Simulation summary

## TiTaC2 (P4/mmm), Ti-site Hf (HfTi), 1 of 8 replaced
r2SCAN meta-GGA results
near-Fermi-level density of states (DOS, window half-width ≈ 0.4 eV): 0.278 states/eV per atom